Simulation summary

C-type yttrium sesquioxide, oxygen–yttrium divacancy, charge 0, spin 1/2, on the Y site with 6 O at a mean 2.28 Å, about C1 symmetry, nucleus: Y with 6 O at 2.12 to 2.39 Å, 2.39 Å from the atom with the most spin / HSE06 hybrid DFT (remark: this charge is never the stable one; the isotropic part lacks core polarization) / isotropic ⁸⁹Y hyperfine coupling a: 5.22 MHz / axial ⁸⁹Y hyperfine coupling b (A∥ = a + 2b): 0.26 MHz
diffusion of Ir through the fcc Rh lattice / r2SCAN meta-GGA (remark: this method missed its lab check) / energy of the substitutional Ir above the most stable state of Ir there: 0.00 eV / energy of the pair of substitutional Ir and a vacancy on Rh sites above the most stable state of Ir there: 1.78 eV
carborundum (space group F-43m), under (110)[001] shear, all other stress components relaxed / DFT (PBEsol) / true shear stress (at 21% shear strain): 47.6 GPa / true shear stress (at 24.5% shear strain): 53.2 GPa / true shear stress (at 28% shear strain): 56.6 GPa / true shear stress (at 29.8% shear strain): 55.9 GPa / true shear stress (at 30.6% shear strain): 52.9 GPa
amorphous Y2Si2O7, reaction Si-O + HF → Si-F + H-O of one molecule with one Si-O bond, mean over 2 typical bonds / PBE0-D3(BJ) on r2SCAN+rVV10 geometries (remark: barely checked against measurements; a learned potential made the glass; probably about 0.2 eV too low, to judge by coupled cluster on molecules; the search is unsure in glasses with a metal; many such bonds gave no path; at some sites a higher saddle may lie on the way; at some sites it includes the molecule's move from another atom, where it may react more easily; at some sites the H passes by way of another atom) / activation barrier (from the molecule's lowest state beside the bond): 1.34 eV
polar o-HfO2 co-doped on the cation sublattice with Ba (3.12%) and Nb (6.25%), fully relaxed at zero stress, one Hf29Nb2BaO64 special quasirandom structure, uniform switching path that exchanges the polar and spacer layers / HSE06 on r2SCAN+rVV10 geometries (remark: another path to the same state is lower) / computed band gap (at the transition state): 4.8 eV
aluminium (space group Fm-3m), Sn randomly substituted for Al, c = 25.0/100 per lattice site / DFT (PBEsol) (remark: the lattice partly rebuilt itself on relaxing; a cell changed shape, which a film might not allow) / density: 4.24 g/cm³ / volume change from the perfect crystal with as many sites (uncertain by 0.5 points or more): 20.6 %
clean InP(110), intact adsorbed HCOOH, areal coverage of 0.68 per square nanometer / r2SCAN on r2SCAN+rVV10 geometries / shift of the vacuum level by the adsorbate (relative to the adsorbate-free surface): -0.31 eV
the reaction CHCNH* → CHCN* + H* on Al/Cu-terminated η2-CuAl(001) (axes b < c < a) / harmonic transition-state theory on r2SCAN+rVV10//rev-vdW-DF2 (remark: the same calculation in rev-vdW-DF2 missed its lab check on barriers) / log10 of the forward rate constant in s⁻¹ (200 °C): 4.9 / log10 of the forward rate constant in s⁻¹ (300 °C): 6.3 / log10 of the forward rate constant in s⁻¹ (400 °C): 7.3 / log10 of the backward rate constant in s⁻¹ (300 °C, per site at unit coverages): 3.1
the aqueous oxidation of the Ge-H bond of GeH2(SiH3)-H (a cluster model of SiGe) by H2O2 with HF, 3 further explicit waters, etchant at 1 mol/L, its parts already together, one-step oxidation / ωB97M-V/SMD//B3LYP-D4 (remark: this method missed its lab check; probably too high, as this functional overestimates saddles with a long O-O bond) / electronic energy of the transition state relative to the separated reactants (Ge-O forms, H-O forms, Ge-H breaks, O-O breaks and H transfer): 117.7 kJ/mol
Si0.5Ge0.5(100)-(2×1), with one H on each dimer atom, surface Si atom (bonded to Si and 2 Ge, and to O of the adsorbate; level with the adsorbate-free surface's top heavy atom) beside reacted HCHO (turned into CH3O (with H from the slab, on Si)), coverage 0.82 per nm² / r2SCAN+rVV10 (remark: one random arrangement of the alloy; other products may be lower) / bond length Si-Si: 2.37 Å / shortest bond length Si-Ge: 2.41 Å / longest bond length Si-Ge: 2.44 Å / bond length Si-O (to the adsorbate): 1.65 Å
periclase (magnesium monoxide), Zn interstitial, with 1 × 10²⁰ cm⁻³ of charge-neutral defects / PBEsol (partly with r2SCAN force constants) + T-matrix and Boltzmann transport (remark: the same calculation in r2SCAN missed its lab check) / lattice thermal conductivity at 300 K (with only the defect's force-constant change, as if it had no mass): 30.9 W/(m K)
monoclinic HfO2 with a fluorinated (001) face carrying bridging fluorine at an areal density of 7.6 nm⁻², C atom (in C5HF6O2; bonded to 3 F and C; C-F 1.32 to 1.39 Å, C-C 1.55 Å) of reacted hexafluoroacetylacetone (enol) (split into C5HF6O2 (on Hf) and H (on O)), areal coverage of 0.95 per square nanometer / r2SCAN ΔSCF on r2SCAN+rVV10 geometries (remark: not checked against measurements; one of several forms of this termination; the surface is metastable, as it has a lower form; other products may be lower; less sure, as electrons probably drifted into a level that the hole pulls down) / core-level C 1s binding-energy shift (relative to C bonded to 3 F and C in gaseous Hhfac, 1.34, 1.34, 1.34 and 1.52 Å from its heavy neighbours): -0.67 eV / final-state (screening) part of the C 1s shift (relative to C bonded to 3 F and C in gaseous Hhfac, 1.34, 1.34, 1.34 and 1.52 Å from its heavy neighbours): -1.27 eV
HF2⁻-mediated W–O bond scission in the WO3 model cluster WO2(OH)-OWO2OH in water, with 4 extra explicit water molecules and 1 M etchant, route where the new group first attaches to the metal / ωB97M-V/SMD//B3LYP-D4 (remark: this method missed its lab check; the metal has fewer neighbors than in many solids, so may react far more easily than its film; the metal may hold too few waters; ωB97M-V's barriers on metals are below measured ones; forms with a further bridge, which can be much lower, were left out) / gas-phase electronic part of the Gibbs energy barrier at 25 °C: 23.5 kJ/mol / continuum solvation part of the Gibbs energy barrier at 25 °C: 46.8 kJ/mol / zero-point part of the Gibbs energy barrier at 25 °C: -13.3 kJ/mol / thermal enthalpy part of the Gibbs energy barrier at 25 °C: -2.3 kJ/mol / entropic (-TΔS) part of the Gibbs energy barrier at 25 °C: 2.1 kJ/mol
amorphous ternary oxide containing indium and zinc in a mole ratio of 1 to 3, H atom (neighbours Zn at 1.68 Å (which has 3 O), In at 1.86 Å (6 O), Zn at 2.24 Å (4 O); nearest O at 2.40 and 2.41 Å) at interstitial H (charge -1; as H on metal; nearest metals Zn at 1.7 Å, In at 1.9 Å, Zn at 2.2 Å, In at 2.5 Å and Zn at 2.9 Å) / r2SCAN meta-GGA (remark: such values missed their lab check, which had only other elements; a learned potential made the glass; usually not the lowest form at this charge) / quadrupole coupling C_Q of ²H: 0.050 MHz / field-gradient asymmetry η: 0.61
amorphous In-Ga-Zn oxide (In:Ga:Zn = 3:1:1), O atom (bonded to 2 In and 1 Ga at 1.83 to 2.19 Å), defect-free, quenched sample 5 / r2SCAN with semicore states (remark: such values missed their lab check; a learned potential made the glass) / quadrupole coupling C_Q of ¹⁷O: 4.87 MHz
c-C(CH3)CH2CH2CHCH on HfN(100) with mixed Hf/N termination / rev-vdW-DF2 / shortest bond from adsorbate C to surface Hf: 2.41 Å / longest C-C bond length within the adsorbate: 1.56 Å
amorphous ternary oxide containing gallium and zinc in a mole ratio of 1 to 1, O atom (neighbours Ga at 1.87 Å (which has 5 O), Ga at 1.91 Å (3 O), Zn at 1.98 Å (4 O); 2.33 Å from the defect) at an O vacancy holding one H (charge 0; as H on metal; the missing O was bonded to 2 Ga and 2 Zn; nearest metals Ga at 1.7 Å, Ga at 1.9 Å, Zn at 2.2 Å, Zn at 2.4 Å and Zn at 3.5 Å) / LAK on r2SCAN geometries (remark: a learned potential made the glass; this form is never the stable one in HSE06) / net s spin on the atom (in its PAW sphere): 0.005 electrons / net p spin on the atom (in its PAW sphere): 0.053 electrons
third transition state in the aqueous cleavage of the Si-B bond of SiF3-BH3⁻ (a cluster model of boron-doped silicon) by HF, 3 further explicit waters, etchant at 1 mol/L, associative path; at this point: Si-B breaks / B3LYP-D4/C-PCM / Si-B distance (bond to the leaving group): 2.547 Å / magnitude of the imaginary frequency: 87 cm-1
N on Si's site with added H near the interface of Si3N4 on Si(001), 4.3 Å into the Si from interface 1 / r2SCAN meta-GGA (remark: one site in one model; the passivant doesn't stay bonded at the defect; not checked against measurements) / passivation reaction energy (negative if exothermic) exchanging atoms with H2 molecules (Fermi level at mid-gap of Si): -0.27 eV
I elimination from adsorbed SiH2I2 to adsorbed SiH2I on Si-terminated NbSi2(10-12) already carrying 5.2 I/nm², A = 1.53 nm² / optB88-vdW//rev-vdW-DF2 (remark: the same calculation in rev-vdW-DF2 missed its lab check on clean surfaces' barriers; a lower path, on which other bonds change too, may exist; it binds differently on the clean surface) / energy of the transition state less that on the clean surface, both relative to the gas: 1.84 eV
Si(100)-(2×1), with one H on each dimer atom, after adding 2.5 HCl per nm², one impact of a neutral 25 eV Ar atom, incidence ⊥ surface, H 0.89 Å off the incident axis at depth 0.8 Å, Si 0.40 Å off it at depth 2.1 Å, slab T = 0 K, depth from the top host atom (+ below, − above) / r2SCAN molecular dynamics (remark: one trajectory, not a mean) / kinetic energy of the slab (at 394.2 fs): 7.41 eV / kinetic energy of the slab (at 434.8 fs): 9.03 eV
hydroxylated monoclinic ZrO2(-111), with 4.5 bridging OH per nm², C atom (in C4H13N2Si; bonded to 3 H and N; one of 4 alike) of the adsorbed product of the step O-H* + SiH(NMe2)3 → O-SiH(NMe2)2* + HNMe2, coverage 0.75 per nm² / PBEsol ΔSCF on r2SCAN+rVV10 geometries (remark: its lab check passed, but had no case like this; the product may have lower forms) / core-level C 1s binding energy (from the vacuum level of the adsorbate-free surface, calibrated to one measured line): 290.76 eV
ferroelectric strontium bismuth tantalum oxide, Ga at the Ta position, chemical potentials referenced to the elemental phases / r2SCAN with HSE06 band edges (remark: not checked against measurements) / formation energy with Fermi level in mid gap: 6.13 eV / most stable charge with Fermi level in mid gap: -2 e
α-cristobalite SiO2(101) with 4.9 single silanols per nm², reaction O-Fe(C5H5)* + H2O + H2O → O-Fe(OH)* + CpH + H2O (co-reactant's ligand exchange; following O-H* + FeCp2 → O-Fe(C5H5)* + CpH; the grafted Fe is bonded to one O and one OH of the surface), 1.63 nm² cell / transition-state theory on r2SCAN+rVV10 (remark: this method missed its lab check on barriers; the products lie above the transition state) / log10 of the rate constant of crossing the barrier in s⁻¹ (from the adsorbed state, 100 °C): -2.0 / log10 of the rate constant of crossing the barrier in s⁻¹ (from the adsorbed state, 200 °C): 1.0 / log10 of the rate constant of crossing the barrier in s⁻¹ (from the adsorbed state, 300 °C): 2.9 / log10 of the rate constant of crossing the barrier in s⁻¹ (from the adsorbed state, 400 °C): 4.3
NH2/NH-terminated β-Si3N4(0001) (6.0 and 6.0 nm⁻², respectively), reaction N-H* + Zr(OMe)4 → N-Zr(OMe)3* + MeOH (first ligand exchange), simulation cell of area 1.50 nm² / HSE06-D3(BJ)//r2SCAN+rVV10 with a ωB97M-V cluster correction (remark: not checked against measurements) / adsorption energy before reaction (negative if bound): -1.23 eV / reaction energy (from the separated reactants to the separated products): 0.12 eV / reaction energy (from the separated reactants to the adsorbed products, before desorption): -0.79 eV / desorption energy of the gaseous product: 0.91 eV
the reaction ScCp3(g) + 3/2 [AlCl3]2(g) + 6 H2(g) → Al3Sc(s) + 3 CpH(g) + 9 HCl(g) / r2SCAN+rVV10//rev-vdW-DF2 (remark: this method missed its lab check, putting depositions too far uphill) / electronic reaction energy: 13.19 eV / reaction free energy with each gas at 1 bar (200 °C): 10.48 eV / reaction free energy with each gas at 1 bar (300 °C): 9.90 eV / reaction free energy with each gas at 1 bar (400 °C): 9.33 eV
Co(0001) with 4.8 Cl per nm² on its terrace, etch step *CoCl + *Cl → CoCl2(g) (the Co is an adatom, and takes Cl from the terrace), 0.84 nm² cell / r2SCAN+rVV10 (remark: not checked against measurements; the open-shell product is less sure) / reaction energy (to the separated products): 2.83 eV / desorption energy of the gaseous product: 2.80 eV / desorption energy of the gaseous product (from its lowest adsorbed form found): 3.01 eV
the aqueous oxidation of the Si-Si bond of SiF3-SiH2PH2 (a cluster model of phosphorus-doped silicon) by HO2⁻, 3 further explicit waters, etchant at 1 mol/L, multistep oxidation / ωB97M-V/SMD//B3LYP-D4 (remark: this method missed its lab check; the change with temperature is unreliable) / Gibbs energy barrier at 80 °C (largest rise from the reactants or any minimum reached first): 36.6 kJ/mol / log10 of the Eyring rate per bond in s⁻¹ (80 °C, 1 mol/L of etchant): 7.5
polar orthorhombic (Pca21) HfO2 with Ti on 12.5% of the cation sites, (111) film at 0% biaxial strain, one quasi-random Hf28Ti4O64 cell, uniform polarization reversal through the tetragonal structure / DFT (PBEsol) (remark: the same calculation in r2SCAN+rVV10 missed its lab check; the tetragonal structure is distorted; real films switch at far lower fields) / intrinsic coercive field from the path's steepest slope (forward): 11.0 MV/cm / intrinsic coercive field from the path's steepest slope (backward): 15.0 MV/cm
gas-phase reaction Mo(MeCp)(CO)(NO) + Si(OH)(OSiH3)3 → MoH(OSi(OSiH3)3)(MeCp)(CO)(NO), second reactant: a molecular model of a lone silanol; surface modeled: silica / r2SCAN-D4//ωB97X-D3(BJ) (remark: not checked against measurements; the path may end in a higher isomer of the product) / reaction enthalpy at 298 K: -130.7 kJ/mol
elementary step CH3OH* → CH3O* + H* on Ru(0001) precovered with 1.9 cyclopentadienyl groups per nm², A = 1.59 nm² / harmonic transition-state theory on rev-vdW-DF2 (remark: this method missed its lab check on clean surfaces' barriers) / log10 of the forward rate constant in s⁻¹ (200 °C): 9.5 / log10 of the forward rate constant in s⁻¹ (300 °C): 10.0 / log10 of the forward rate constant in s⁻¹ (400 °C): 10.4 / log10 of the backward rate constant in s⁻¹ (300 °C, per site at unit coverages): 3.6
Al2O3 on Si(001), O atom (bonded to 3 Al at 1.79 to 1.98 Å; 2.0 Å from the defect's centre; 2.5 Å into the amorphous Al2O3 from the interface) at an O vacancy (charge +2; 3.8 Å into the amorphous Al2O3 from the interface) in a stack / HSE06 ΔSCF (remark: atoms' shifts narrowly missed their lab check; one small model of the interface; includes a wider rearrangement of the stack; an unsure alignment) / core-level O 1s binding-energy shift (relative to the same atom without the defect): 0.57 eV